First-principles data

Calculations on wurtzite-structure AlN containing 12.5 at.% strontium and 12.5 at.% hafnium relative to total cations (zero stress, one Al36Sr6Hf6N48 special quasirandom structure (SQS)) with DFT-r2SCAN (remark: the same calculation in r2SCAN+rVV10 missed its lab check) yield an electromechanical coupling kt² of 5.7 %.
Calculations on Ca-doped wurtzite ZnO with Ca on 25% of cation sites ((0001) epitaxial film, +2% biaxial strain, alloy modeled by one Zn36Ca12O48 SQS) with DFT (LDA) (remark: not checked against measurements) yield an electromechanical coupling kt² of 23.0 %.
Calculations on wurtzite-structure ZnO containing 16.7 at.% sodium and 16.7 at.% indium relative to total cations (zero stress, one Zn32Na8In8O48 special quasirandom structure (SQS)) with r2SCAN+rVV10 (remark: not checked against measurements; the gap is narrow, which makes responses unsure) yield an electromechanical coupling kt² of 20.5 %.